Computed values

Within DFT-r2SCAN, Al3 Ba3 Ga2 (space group P6$_3$/mmc) is found to have an electrical resistivity of a square nanowire 8 nm wide at 300 K (r2SCAN, with any SOC correction) of 111.0 μΩ·cm, a Drude momentum relaxation time of electrons at 300 K in r2SCAN, with any spin-orbit coupling correction included of 7.1 fs, a phonon-limited electrical resistivity at 77 K from the Ziman formula of 17.50 μΩ·cm, a plasma frequency (r2SCAN, with any SOC correction) of 2.68 eV, a relative increase in electron-phonon resistivity with temperature at 300 K in r²SCAN (spin-orbit correction included, if any) of 0.354 % per K and a ρ$_{max}$/ρ$_{min}$ over directions (r2SCAN, SOC-corrected where applicable) of 1.56.

Mg2 Ru1 Y3 (space group Cmmm) was studied in DFT-r2SCAN, where its electrical resistivity of a square nanowire 8 nm wide at 300 K (r2SCAN, with any SOC correction) equals 46.9 μΩ·cm, its Drude momentum relaxation time of electrons at 300 K in r2SCAN, with any spin-orbit coupling correction included equals 20.3 fs, its r2SCAN Ziman electron-phonon resistivity at 77 K, SOC-corrected where applicable equals 6.02 μΩ·cm, its plasma frequency (r2SCAN, with any SOC correction) equals 2.60 eV, its relative increase in electron-phonon resistivity with temperature at 300 K in r²SCAN (spin-orbit correction included, if any) equals 0.358 % per K and its ratio of the largest to the smallest principal resistivity equals 1.55.

O6 Sr5 Y1 (space group C2/m) was studied in DFT-r2SCAN, where its electrical resistivity of a square nanowire 8 nm wide at 300 K (r2SCAN, with any SOC correction) equals 66.6 μΩ·cm, its Drude transport lifetime τ$_{tr}$ at T = 300 K equals 16.6 fs, its r2SCAN Ziman electron-phonon resistivity at 77 K, SOC-corrected where applicable equals 2.49 μΩ·cm, its intraband plasma energy at the r2SCAN level equals 3.02 eV, its relative increase in electron-phonon resistivity with temperature at 300 K in r²SCAN (spin-orbit correction included, if any) equals 0.420 % per K and its ρ$_{max}$/ρ$_{min}$ over directions (r2SCAN, SOC-corrected where applicable) equals 1.41.

TbAl2Si2 (space group P-3m1) was studied in DFT-r2SCAN, where its electrical resistivity of a square nanowire 8 nm wide at 300 K (r2SCAN, with any SOC correction) equals 20.8 μΩ·cm, its Drude transport lifetime τ$_{tr}$ at T = 300 K equals 14.1 fs, its r2SCAN Ziman electron-phonon resistivity at 77 K, SOC-corrected where applicable equals 2.13 μΩ·cm, its intraband plasma energy at the r2SCAN level equals 4.73 eV, its relative increase in electron-phonon resistivity with temperature at 300 K in r²SCAN (spin-orbit correction included, if any) equals 0.386 % per K and its ρ$_{max}$/ρ$_{min}$ over directions (r2SCAN, SOC-corrected where applicable) equals 10.03.